Calculations on ZnLiP (No. 216) with r2SCAN+rVV10 yield a B_0 of 72 GPa.